| Crystal | Space group | Case | Method | Remark | Result |
|---|---|---|---|---|---|
| Si–O bond breaking by H2O in the presence of assisting H3PO4 in aqueous solution for Si(CH2CH2CF3)(OH)2–OSiH3, a cluster model of a low-k film or silane monolayer | - | 3 additional explicit water molecules, 1 M etchant, associative mechanism | PBE0-D3(BJ)/SMD//B3LYP-D4 | this method missed its lab check; the change with temperature is unreliable | log10 of the pseudo-first-order Eyring rate constant per bond in s⁻¹ at 80 °C and 1 mol/L etchant -2.7; log10 of the pseudo-first-order Eyring rate constant per bond in s⁻¹ at 160 °C and 1 mol/L etchant -2.2 |
| HfO2 | Pca21 | Al on Hf's site next to N on O's site, charge -1, spin 1/2, on the O site with 3 Hf at a mean 2.10 Å, about C1 symmetry, nucleus: Hf with 6 O at 2.02 to 2.31 Å and 1 N at 2.22 Å, 2.22 Å from the atom with the most spin, mean of 2 alike | DD-PBE0 on HSE06 geometries | the electron may be partly the host's own | atomic spin population (Voronoi partitioning) -0.004 electrons |
| the gas-phase dissociative ionization e⁻ + BMe3(NMe3) → BMe3 + NMe3⁺ + 2 e⁻ | - | - | CCSD(T)//ωB97X-D3(BJ) | not checked against measurements | thermochemical threshold at 0 K 8.59 eV |
| amorphous In-Ga-Zn-O (In:Ga:Zn = 1:4:1) | - | H atom (neighbours Ga at 1.56 Å (which has 3 O), In at 2.15 Å (5 O); nearest O at 2.69 and 2.75 Å; H at 2.28 Å) at an O vacancy holding two H (charge 0; as two H on metals; the missing O was bonded to 3 Ga; nearest metals Ga at 2.1 Å, Ga at 2.3 Å, Ga at 2.9 Å, Zn at 3.0 Å and Ga at 3.2 Å) | DFT (r2SCAN) | such values missed their lab check, which had only other elements; a learned potential made the glass; includes a lasting rearrangement of the glass | ²H NMR quadrupolar coupling parameter C_Q 0.086 MHz; quadrupole asymmetry parameter η 0.08 |
| gaseous CuCp(SMe2) | - | name: (cyclopentadienyl)(dimethyl sulfide)copper | binary-encounter-Bethe (BEB) theory on G0W0 levels//ωB97X-D3(BJ) | not checked against measurements | electron collisional ionisation rate coefficient in a Maxwellian plasma with kT_e = 2 eV 1.4e-15 m³/s; electron collisional ionisation rate coefficient in a Maxwellian plasma with kT_e = 3 eV 7.7e-15 m³/s; electron collisional ionisation rate coefficient in a Maxwellian plasma with kT_e = 5 eV 4e-14 m³/s; electron collisional ionisation rate coefficient in a Maxwellian plasma with kT_e = 10 eV 1.8e-13 m³/s |
| otherwise hydrogen-covered germanium (110) surface | - | reaction Ga(C2H5)3(g) → Ga(C2H5)2* + C2H5* (dissociative adsorption) at two bonded surface atoms (bare Ge and bare Ge), surface cell area 1.36 nm² | rev-vdW-DF2//r²SCAN+rVV10 | not checked against measurements | adsorption energy prior to reaction, negative for binding -0.70 eV; reaction energy from separated reactants to product -1.76 eV |
| adsorbed Si2H6 on clean GaN(10-10) | - | molecular adsorption, coverage 1.01 nm⁻² | RPBE-D3//r²SCAN+rVV10 | not checked against measurements; at best metastable, as a reacted form is lower in r2SCAN+rVV10 | adsorbate binding energy Eb (more negative = stronger binding) -0.64 eV |
| Al(CH3CH(CH2)CH3)2 adsorbed on Al/Cu-terminated θ-CuAl2(101) | - | - | rev-vdW-DF2 | - | shortest Al–Cu bond length between adsorbate and surface 2.43 Å; nearest-neighbour distance from adsorbate Al to surface Al 2.96 Å; r(Al–C) within the adsorbate 1.99 Å; maximum C-C bond length within the adsorbate 1.54 Å |